Computed values

Formula; Symmetry; System; lab value; Theory; Remark; Result
C4H11NO2Te; Pmn21, #31; -; -; TPSS; -; hole mass (harmonic mean over directions) 1.621 m_e
C6H5IN2; P-1, #2; pressurized to 4 GPa; -; EV93; doubtful; hole mass (harmonic mean over directions) 2.786 m_e
PbFI; -; nanosheet; -; DFT-LDA; doubtful; hole mass (harmonic mean over directions) 0.439 m_e
cyclohexaselenium (elemental selenium); -; pressurized to 1.5 GPa; Se (trigonal, P3121) at ambient pressure: hole mass 1.4 m_e (density-of-states); rSCAN; doubtful; hole mass (harmonic mean over directions) 1.555 m_e
CaMgPH; R-3m, #166; +2% biaxial strain parallel to (0001); -; HLE17; -; hole mass (harmonic mean over directions) 0.678 m_e
Sn2ZnO3; P21/m, #11; -; -; DFT-LDA; -; hole mass (harmonic mean over directions) 0.828 m_e
SrTaH7; P21/m, #11; -; -; DFT (PBEsol); -; hole mass (harmonic mean over directions) 0.848 m_e
ordered Ba0.25Sr0.75Se0.25Te0.75; Amm2, #38; +2% biaxial strain parallel to (010); -; r2SCAN meta-GGA; -; "hole mass (harmonic mean over directions) 0.452 m_e; energy relative to the unstrained cell 7.812 meV/atom; mean in-plane stress, positive in tension 1.616 GPa"
NaNbWO6; P-421m, #113; +0.5% biaxial strain parallel to (001); -; DFT (PBEsol); doubtful; hole mass (harmonic mean over directions) 3.868 m_e
Pb4CdS4Te; I4/m; -0.5% uniaxial strain along [100]; -; DFT (PBEsol); doubtful; hole mass (harmonic mean over directions) 0.409 m_e
Cd3Be2STe4; Cm, #8; under +4.5% shear between [010] and [100]; -; r²SCAN+D3(BJ); -; "hole mass (harmonic mean over directions) 0.322 m_e; energy relative to the unstrained cell 2.803 meV/atom; shear stress 0.736 GPa"
K2NiF4-type dicalcium germanate; I4/mmm, #139; +1.5% biaxial strain parallel to (001); -; DFT (PBEsol); -; "hole mass (harmonic mean over directions) 1.230 m_e; energy relative to the unstrained cell 3.838 meV/atom; mean in-plane stress, positive in tension 3.508 GPa"
YInOS2; P4/nmm, #129; -; -; optB88-vdW; -; hole mass (harmonic mean over directions) 0.666 m_e
ordered SnPbS0.5Se1.5; P3m1, #156; pressurized to 3 GPa; -; r2SCAN meta-GGA; -; hole mass (harmonic mean over directions) 0.188 m_e
CdZn5S4Te2; R3, #146; -; -; r²SCAN-L; -; hole mass (harmonic mean over directions) 0.371 m_e
Rb3SbO4; Imm2, #44; -; -; SCAN; -; hole mass (harmonic mean over directions) 3.830 m_e
Ga2Al4P5As; Cm, #8; +2% biaxial strain parallel to (001); -; r2SCAN meta-GGA; -; "hole mass (harmonic mean over directions) 0.318 m_e; energy relative to the unstrained cell 8.011 meV/atom; mean in-plane stress, positive in tension 3.077 GPa"
ZnNiO2; Pmmm; -; -; HSE06 hybrid DFT; doubtful; hole mass (harmonic mean over directions) 0.837 m_e
ordered Al0.25Sc0.5In0.25N; P2/m, #10; -; -; WC; doubtful; hole mass (harmonic mean over directions) 0.843 m_e
CaMgSi2P4; I-4, #82; -; -; EV93; -; hole mass (harmonic mean over directions) 0.543 m_e
K2Fe2AlGaH12; C2; -; -; DFT (PBEsol); doubtful; hole mass (harmonic mean over directions) 7.847 m_e
C5N4; R3c, #161; +2% biaxial strain parallel to (11-20); -; r²SCAN+D3(BJ); doubtful: two programs disagree under rev-vdW-DF2; hole mass (harmonic mean over directions) 2.865 m_e
NaBa4Ta3O12; Im-3m; +3% shear strain between [110] and [001]; -; r²SCAN+rVV10; doubtful: the result may have an error that comes from the set-up or the analysis; hole mass (harmonic mean over directions) 1.100 m_e
lithium bisulfide; Pmc21, #26; -; -; DFT (PBEsol); -; hole mass (harmonic mean over directions) 0.917 m_e
C10H10Cl2CdN6O2; P-1, #2; -; -; r²SCAN+D3(BJ); doubtful; hole mass (harmonic mean over directions) 2.335 m_e
monoclinic Ba2BiTaO6; -; -; -; vdW-DF3-opt1; doubtful; hole mass (harmonic mean over directions) 0.415 m_e
sulfurous oxychloride; P21/m, #11; -; -; rev-vdW-DF2; -; hole mass (harmonic mean over directions) 3.276 m_e
Cd5HgS3Te3; Cm, #8; +0.8% biaxial strain parallel to (001); -; HLE17; -; hole mass (harmonic mean over directions) 0.351 m_e
NaLi2InF6; R3, #146; -; -; r2SCAN meta-GGA; doubtful; hole mass (harmonic mean over directions) 6.106 m_e
Sr4PBiS; I4mm, #107; -; -; PBEsol+D3(BJ); -; hole mass (harmonic mean over directions) 0.374 m_e
ordered Ba0.2Ca0.8Te0.6Se0.4; Cm, #8; +1.2% biaxial strain parallel to (010); -; DFT (PBEsol); -; "hole mass (harmonic mean over directions) 0.357 m_e; energy relative to the unstrained cell 2.160 meV/atom; mean in-plane stress, positive in tension 0.923 GPa"
Al2Ga3N3As2; C2, #5; -; -; DFT (PBEsol); doubtful; hole mass (harmonic mean over directions) 1.278 m_e